First-principles data

formula  space group  system  method  remark  ordinary weak-field Hall coefficient at 295 K (negative if electron-like) (field along a) [×10⁻¹⁰ m³/C]  ordinary weak-field Hall coefficient at 295 K (negative if electron-like) (field along c) [×10⁻¹⁰ m³/C]  ordinary weak-field Hall coefficient at 295 K (negative if electron-like) (averaged over directions) [×10⁻¹⁰ m³/C]
Ga₃Nb₅  #140  r²SCAN geometry  HSE06 + Boltzmann transport with a constant relaxation time  the same calculation in r2SCAN missed its lab check on Hall coefficients for a constant mean free path; a component's sign depends on the scattering that is assumed; may not be converged; so anisotropic that a polycrystal's value can lie far from the mean  3.14  2.92  3.07